Q: What does PET-OMat-S (machine-learned potential) give for Mo₃PtB₄ (Pmmm, No. 47) (+0.5% uniaxial deformation along [100])?
A: The cell volume per atom is 10.5 A^3/atom.

Q: What does DD-RSH-CAM give for C₄H₁₂Ag₂N₄O₈Pt (P2₁/c, No. 14)?
A: The theoretical E_g (direct) is 5.447 eV.

Q: What does PET-OMat-S (machine-learned potential) give for Ba₂ZnPBi (Cmc2₁, No. 36)?
A: The bulk modulus K is 32 GPa.

Task: estimate the r²SCAN result for BaSrCo₄P₈ (P4/mmm, No. 123) (P = 12 GPa).
Answer: lattice constant a 6.397 angstrom, lattice parameter c 5.275 angstrom, density 5.449 g/cm³, average nearest-neighbour interatomic distance 2.244 angstrom, shortest center-to-vertex distance in the P coordination polyhedron 2.106 angstrom and longest P bond length in the first coordination shell 2.198 angstrom

Q: What does LDA give for SrAuNi₄ (P6̄m2, No. 187)?
A: The density of electronic states g(E) within roughly 0.2 eV on either side of the Fermi level is 1.181 states/eV per atom, the spin polarization near the Fermi level is -38.12 % and the largest on-site spin moment is 0.419 μB.

Q: What does r²SCAN give for UFe₃B₂ (P6/mmm, No. 191) (+4.5% biaxial strain in (0001), no Poisson relaxation)?
A: The average nearest-neighbour interatomic distance is 2.198 angstrom, the shortest center-to-vertex distance in the B coordination polyhedron is 2.076 angstrom and the longest B bond length in the first coordination shell is 2.076 angstrom.

Q: What does r²SCAN give for HfTaO₄ (P4̄2₁m, No. 113)?
A: The cell volume per atom is 12.1 A^3/atom.

Task: estimate the r²SCAN result for Cs₄NaLiB₂P₄ (Cm, No. 8).
Answer: density 3.172 g/cm³, average nearest-neighbour interatomic distance 2.489 angstrom, lattice constant a 12.59 angstrom, b 5.351 angstrom, lattice parameter c 12.42 angstrom and conventional unit-cell parameter β 117.7 °

Q: What does LDA give for ZrAg3 (P4/nmm)?
A: The theoretical energy gap is 0.00 eV.

Task: estimate the vdW-DF result for YAg₂Ga₂ (I4/mmm, No. 139) (P = 7.5 GPa).
Answer: theoretical energy gap 0.00 eV

Q: What does r²SCAN+D3(BJ) give for nickel gallium sulfide (C2/m, No. 12) (-4.5% biaxial strain in (001), no Poisson relaxation)?
A: The magnetic moment is 0.00 Bohr magnetons per atom.

Task: estimate the PET-MAD-S 1.6 (machine-learned potential) result for Sc₅Zn₄Al (P4/mmm, No. 123) (remark: without LO-TO splitting).
Answer: highest-frequency Γ mode without LO–TO splitting 284 cm⁻¹